First-principles data

orthorhombic Ru₂SrBaO₆ (Imm2, #44) by DFT-PBE => density of states within about 0.2 eV of the Fermi energy 0.405 states/eV per atom, electron spin polarization in an energy window around EF -38.71 %, maximum site-projected spin moment 1.025 μ_B
monoclinic Mn₄LaRbAs₄ (C2/m, #12) by DFT-PBE (remark: doubtful) => density of states within about 0.2 eV of the Fermi energy 0.226 states/eV per atom